Sb₂SeTe₂ [C2/m] by PBE+D3(BJ) => minimum Sb–neighbor distance d_min 2.675 angstrom